Simulation summary

[LAK on r2SCAN geometries] a-In–Ga–Zn–O with cation ratio In:Ga:Zn = 2:1:1, O atom (bonded to 2 In, 1 Ga and 1 Zn; 3.00 Å from the defect) at an O vacancy holding two H (charge +2; as one H on metal and a hydroxyl; the missing O was bonded to 1 In, 2 Ga and 1 Zn; nearest metals Ga at 1.7 Å, Zn at 2.0 Å, In at 2.2 Å, Ga at 2.9 Å and In at 3.8 Å) (remark: such values missed their lab check; a learned potential made the glass; the sign means little, as η is near 1): ¹⁷O quadrupolar coupling constant C_Q = -2.46 MHz
[HSE06 on r2SCAN geometries] a-In–Ga–Zn–O with cation ratio In:Ga:Zn = 1:4:1, O atom (bonded to 1 In and 2 Ga; 3.64 Å from the defect) at interstitial H (charge -1; as a hydroxyl; nearest metals Ga at 2.4 Å, Ga at 2.4 Å, Ga at 2.5 Å, In at 2.6 Å and Ga at 2.8 Å) (remark: such values missed their lab check; a learned potential made the glass; metals trap two of the electrons, and in HSE06 such forms are almost never as stable as charge +1; includes a lasting rearrangement of the glass): ¹⁷O quadrupolar coupling constant C_Q = 5.96 MHz
[HSE06 on r2SCAN geometries] amorphous indium gallium oxide with an atomic In:Ga ratio of 1:2, O atom (bonded to 3 Ga; 2.70 Å from the defect) at an O vacancy (charge 0; the missing O was bonded to 1 In and 2 Ga; nearest metals In at 1.6 Å, Ga at 1.7 Å, Ga at 2.4 Å, Ga at 3.2 Å and Ga at 3.7 Å) (remark: such values missed their lab check; a learned potential made the glass): ¹⁷O quadrupolar coupling constant C_Q = 5.25 MHz
[DFT-r2SCAN] amorphous indium zinc oxide with an atomic In:Zn ratio of 1:2, O atom (bonded to 2 In and 2 Zn; 2.76 Å from the defect) at an O vacancy with two H 4.3 Å away (charge 0; as two H on metals; the missing O was bonded to 4 In; the metals nearest to the vacant site are In at 2.2 Å, In at 2.7 Å, In at 2.7 Å, In at 2.9 Å and Zn at 3.0 Å) (remark: such values missed their lab check; a learned potential made the glass; includes a lasting rearrangement of the glass): ¹⁷O quadrupolar coupling constant C_Q = 1.73 MHz, quadrupolar asymmetry parameter η_Q = 0.23
[r2SCAN with semicore states] amorphous indium gallium oxide with an atomic In:Ga ratio of 1:1, O atom (bonded to 1 In and 2 Ga at 1.88 to 2.26 Å) (the higher in coupling of 2 such), defect-free, quenched sample 5 (remark: such values missed their lab check; a learned potential made the glass): ¹⁷O quadrupolar coupling constant C_Q = 5.17 MHz
[HSE06 on r2SCAN geometries] amorphous gallium zinc oxide with an atomic Ga:Zn ratio of 2:1, O atom (bonded to 3 Ga; 2.85 Å from the defect) at interstitial H (charge +1; as a hydroxyl; nearest metals Zn at 2.4 Å, Ga at 2.5 Å, Ga at 2.8 Å, Ga at 2.8 Å and Ga at 2.9 Å) (remark: such values missed their lab check; a learned potential made the glass; includes a lasting rearrangement of the glass): ¹⁷O quadrupolar coupling constant C_Q = 5.74 MHz
[DFT-r2SCAN] amorphous In-Ga-Zn oxide (In:Ga:Zn = 3:2:1), O atom (bonded to 1 Ga and 2 Zn; 2.83 Å from the defect) at an O vacancy holding one H (charge -1; as H on metal; the missing O was bonded to 2 In, 1 Ga and 1 Zn; nearest metals Ga at 1.6 Å, In at 2.1 Å, In at 2.2 Å, Zn at 2.9 Å and Zn at 3.0 Å) (remark: such values missed their lab check; a learned potential made the glass; it may ionize in a larger cell; metals trap two of the electrons, and in HSE06 such forms are almost never as stable as charge +1): ¹⁷O quadrupolar coupling constant C_Q = -3.44 MHz, quadrupolar asymmetry parameter η_Q = 0.67
[LAK on r2SCAN geometries] amorphous Ga-Zn oxide (Ga:Zn = 1:5), O atom (bonded to 2 Ga and 1 Zn at 1.86 to 1.92 Å), defect-free, quenched sample 7 (remark: such values missed their lab check; a learned potential made the glass): ¹⁷O quadrupolar coupling constant C_Q = 5.78 MHz
[r2SCAN with semicore states] a-In–Ga–Zn–O with cation ratio In:Ga:Zn = 1:3:2, O atom (bonded to 1 Ga and 2 Zn at 1.80 to 1.97 Å), defect-free, quenched sample 8 (remark: such values missed their lab check; a learned potential made the glass): ¹⁷O quadrupolar coupling constant C_Q = 4.92 MHz
[DFT-r2SCAN] amorphous indium gallium oxide with an atomic In:Ga ratio of 3:1, O atom (bonded to 2 In and 2 Ga; 3.80 Å from the defect) at interstitial H (charge +1; as a hydroxyl; nearest metals In at 2.5 Å, In at 2.7 Å, In at 2.9 Å, In at 3.2 Å and In at 3.3 Å) (remark: such values missed their lab check; a learned potential made the glass): ¹⁷O quadrupolar coupling constant C_Q = 3.32 MHz, quadrupolar asymmetry parameter η_Q = 0.35
[LAK on r2SCAN geometries] a-In–Ga–Zn–O with cation ratio In:Ga:Zn = 4:1:1, O atom (bonded to 3 In and 1 Ga at 1.89 to 2.40 Å), defect-free, quenched sample 6 (remark: such values missed their lab check; a learned potential made the glass): ¹⁷O quadrupolar coupling constant C_Q = -5.28 MHz
[LAK on r2SCAN geometries] amorphous In-Zn oxide (In:Zn = 1:3), O atom (bonded to 1 In and 3 Zn at 2.02 to 2.36 Å), defect-free, quenched sample 7 (remark: such values missed their lab check; a learned potential made the glass; the sign means little, as η is near 1): ¹⁷O quadrupolar coupling constant C_Q = 1.42 MHz
[LAK on r2SCAN geometries] amorphous indium gallium oxide with an atomic In:Ga ratio of 1:5, O atom (bonded to 1 In and 2 Ga; 3.11 Å from the defect) at an O vacancy holding one H (charge -1; as H on metal; the missing O was bonded to 1 In and 2 Ga; nearest metals Ga at 1.6 Å, Ga at 2.0 Å, In at 2.2 Å, Ga at 3.3 Å and Ga at 3.3 Å) (remark: such values missed their lab check; a learned potential made the glass; metals trap two of the electrons, and in HSE06 such forms are almost never as stable as charge +1): ¹⁷O quadrupolar coupling constant C_Q = -5.09 MHz
[LAK on r2SCAN geometries] amorphous In-Ga oxide (In:Ga = 2:1), O atom (bonded to 2 In and 1 Ga at 1.93 to 2.15 Å), defect-free, quenched sample 8 (remark: such values missed their lab check; a learned potential made the glass): ¹⁷O quadrupolar coupling constant C_Q = 3.47 MHz
[DFT-r2SCAN] a-In–Ga–Zn–O with cation ratio In:Ga:Zn = 1:3:6, O atom (bonded to 4 Zn; 2.52 Å from the defect) at an O vacancy (charge 0; the missing O was bonded to 1 Ga and 2 Zn; nearest metals Zn at 1.3 Å, Ga at 1.6 Å, Ga at 2.8 Å, Zn at 2.9 Å and Zn at 3.4 Å) (remark: such values missed their lab check; a learned potential made the glass): ¹⁷O quadrupolar coupling constant C_Q = 2.24 MHz, quadrupolar asymmetry parameter η_Q = 0.80
[LAK on r2SCAN geometries] amorphous Ga-Zn oxide (Ga:Zn = 1:2), O atom (of a hydroxyl; neighbours Zn at 1.92 Å (which has 4 O), Zn at 2.01 Å (4 O), Zn at 2.09 Å (5 O); H at 1.038 Å; 1.04 Å from the defect) at interstitial H (charge -1; as a hydroxyl; nearest metals Zn at 2.2 Å, Zn at 2.4 Å, Zn at 2.4 Å, Zn at 2.5 Å and Zn at 2.6 Å) (remark: such values missed their lab check; a learned potential made the glass; metals trap two of the electrons, and in HSE06 such forms are almost never as stable as charge +1; includes a lasting rearrangement of the glass): ¹⁷O quadrupolar coupling constant C_Q = 3.43 MHz, quadrupolar asymmetry parameter η_Q = 0.35